Formula  Case  Method  Remark  Result
amorphous Ga-Zn-O with Ga:Zn = 1:2  O atom (bonded to 4 Zn; 2.87 Å from the defect) at interstitial H (charge -1; as a hydroxyl; nearest metals Zn at 2.5 Å, Zn at 2.6 Å, Ga at 2.7 Å, Zn at 2.7 Å and Ga at 2.7 Å)  HSE06 on r2SCAN geometries  such values missed their lab check; a learned potential made the glass; metals trap two of the electrons, and in HSE06 such forms are almost never as stable as charge +1; includes a lasting rearrangement of the glass  nuclear quadrupole coupling constant C_Q of ¹⁷O -2.18 MHz
In2O3 (amorphous)  O atom (bonded to 4 In; 3.74 Å from the defect) at interstitial H (charge +1; as a hydroxyl; nearest metals In at 2.6 Å, In at 2.6 Å, In at 2.6 Å, In at 2.7 Å and In at 2.8 Å)  r²SCAN  such values missed their lab check; a learned potential made the glass  nuclear quadrupole coupling constant C_Q of ¹⁷O 1.50 MHz; quadrupolar asymmetry parameter ηQ 0.45